{"compound": "In2GaAlAs4", "space_group": "R3m", "system": "neutral In antisite on the As site (next to 4 In), 32-atom cell, μi = μi(pure element)", "method": "PBEsol", "remark": "doubtful", "formation enthalpy [eV]": 1.8}
{"compound": "GaAlSb2", "space_group": "Pm", "system": "neutral vacancy on the Ga sublattice (site 1 of 3), 24-atom cell, μi = μi(pure element)", "method": "r2SCAN", "remark": "doubtful", "formation enthalpy [eV]": 2.5}
{"compound": "WMo3Te8", "space_group": "Pmm2", "system": "neutral Mo antisite on the Te site (site 2 of 4), 24-atom cell, μi = μi(pure element)", "method": "LDA", "remark": "doubtful: it includes the strain energy of another functional's geometry", "formation enthalpy [eV]": 4.5}
{"compound": "ScAlN2", "space_group": "R3m", "system": "neutral vacancy on the N sublattice (next to 1 Al and 3 Sc), 28-atom cell, μi = μi(pure element)", "method": "LDA", "formation enthalpy [eV]": 4.7}
{"compound": "Li4Zn4As3P", "space_group": "P-43m", "system": "neutral vacancy on the Zn sublattice, 24-atom cell, μi = μi(pure element)", "method": "PBEsol", "formation enthalpy [eV]": 2.0}
{"compound": "InAs", "system": "neutral vacancy on the In sublattice, in the arsenic-rich limit, using a cell of 32 atoms", "method": "SevenNet-0 (machine-learned potential)", "formation enthalpy [eV]": 1.3}
{"compound": "MoSSe", "space_group": "P-6m2", "system": "neutral Se-on-S antisite, 24-atom cell, from the pure elements", "method": "revPBE", "remark": "doubtful: it includes the strain energy of another functional's geometry", "formation enthalpy [eV]": 0.4}
{"compound": "Ge13Si", "space_group": "R3m", "system": "neutral vacancy on the Ge sublattice (site 4 of 13), in the germanium-rich limit, using a cell of 42 atoms", "method": "PET-OMat-S (machine-learned potential)", "formation enthalpy [eV]": 2.4}